Computed values

formula  symmetry  system  functional  result
spinel CdCr2Se4  -  -  r²SCAN+DMFT at 600 K with a fixed double counting  relative DMFT spectral weight of the magnetic ions at the poorer gap edge (taken as 0 for no gap or a gap set by a wide band) 40 %; average long-lived magnetic moment of the Cr atoms from DMFT 3.22 μ_B
Tl3HoS3  P2_1/m  -  r²SCAN+rVV10  enthalpy of formation -1.2 eV atom⁻¹
FeGa6Ge2  P-62m  -  r2SCAN  maximum local moment m_max 1.56 μ_B; saturation magnetisation μ_0M_s 0.00 T; magnitude of the spin polarization at the Fermi level 0.00 %; ferromagnetic stabilization energy relative to the lowest competing magnetic order -23 meV per magnetic atom
NdAu3In3  Pmmn  (120) surface plane  r2SCAN  work function φ 4.1 eV
MgCdSeS  P3m1  -  r²SCAN+rVV10  gravimetric O2 uptake in the first step 6.5 %
Sr2SiO3Cl2  I4/m  -  r2SCAN  bulk modulus B 63 GPa
SrCoGe3  I4mm  -  r2SCAN  total magnetic moment per atom 0.0 μ_B/atom
LiFeAlH6  P63  -  r2SCAN  bulk modulus B 49 GPa